non-crystalline InGaZnO4, O atom (bonded to 2 In and 2 Zn; 2.61 Å from the defect) at an O vacancy holding two H (charge +2; as one H on metal and a hydroxyl; the missing O was bonded to 1 In and 2 Ga; nearest metals Ga at 1.9 Å, Ga at 2.1 Å, In at 2.3 Å, Zn at 2.9 Å and Zn at 3.1 Å) | r2SCAN (remark: not checked against measurements; a learned potential made the glass; includes a lasting rearrangement of the glass; without the cell's charged background, about 0.2 eV higher per unit of positive charge; with the core hole its sign may differ) | initial-state O 1s core-level shift (CLS) from the mean O binding energy in the defect-free film: 0.04 eV | defect-induced initial-state shift in the O 1s binding energy of the same atom: -0.06 eV
amorphous phase of In-Ga-Zn-O with 1:3:2 cation stoichiometry, O atom (bonded to 2 Ga and 1 Zn; 3.17 Å from the defect) at an O vacancy holding one H (charge +1; as H on metal; the missing O was bonded to 2 Ga and 1 Zn; nearest metals Ga at 1.9 Å, Zn at 1.9 Å, Ga at 2.4 Å, Ga at 3.7 Å and Zn at 3.9 Å) | r2SCAN (remark: not checked against measurements; a learned potential made the glass; without the cell's charged background, about 0.2 eV higher per unit of positive charge; with the core hole its sign may differ) | initial-state O 1s core-level shift (CLS) from the mean O binding energy in the defect-free film: 0.74 eV | defect-induced initial-state shift in the O 1s binding energy of the same atom: 0.67 eV
In-Ga-O in the amorphous phase (In:Ga at. ratio 1:5), O atom (bonded to 3 Ga; 3.02 Å from the defect) at interstitial H (charge -1; as H on metal; nearest metals Ga at 1.7 Å, In at 2.0 Å, Ga at 3.1 Å, Ga at 3.2 Å and Ga at 3.2 Å) | r2SCAN (remark: not checked against measurements; a learned potential made the glass; usually not the lowest form at this charge; includes a lasting rearrangement of the glass; without the cell's charged background, about 0.2 eV higher per unit of positive charge; with the core hole its sign may differ) | initial-state O 1s core-level shift (CLS) from the mean O binding energy in the defect-free film: -0.30 eV | defect-induced initial-state shift in the O 1s binding energy of the same atom: -0.08 eV